Computed values

Q: What does LDA give for RhCo (Pmmn)?
A: The frequency of the lowest Γ-point optical mode (negative values denote imaginary frequencies) is 145.3 1/cm.